We ran WC on ordered PbS0.2Se0.4Te0.4 (space group Immm) (remark: doubtful) and found that its effective mass of electrons is 0.15 m_e.
When a free-standing 2D crystal of FeGeOSe (space group Pca2_1) (2 ML) is calculated with DFT-HSE06 (remark: not the ground state; doubtful: the cells may differ in a second way, such as a distortion that only some of them made, so their differences needn't come from the stated change), the electron affinity (EA) is 3.8 eV.
When a Sc_Cu center (site 2 of 2) in kesterite Cu2ZnGeTe4 (1 out of 8) is calculated with optB88-vdW (remark: doubtful: it includes the strain energy of another functional's geometry), the energy of substitution is -1.7 eV.
When V substituting for Pd (11-fold site) in Pd2Ge (space group P31m) (1 in 18) is calculated with DFT-PBEsol, the mean density of states in a window of roughly ±0.4 eV centred on EF is 0.343 states/eV per atom, the spin polarization near the Fermi level is 18.16 %, the total spin moment ms of the cell is 2.729 μ_B and the maximum local spin moment is 2.161 μ_B.